{"compound": "Ag2MoO4", "space_group": "Fd-3m", "method": "r2SCANh", "NAC-corrected ω_max at Γ [1/cm]": 897}
{"compound": "burnt lime", "method": "PBE", "NAC-corrected ω_max at Γ [1/cm]": 537, "longitudinal-optical (LO) phonon frequency at the Brillouin zone center [1/cm]": 537, "experiment": "zone-centre LO phonon 557 cm⁻¹ (NaCl type)"}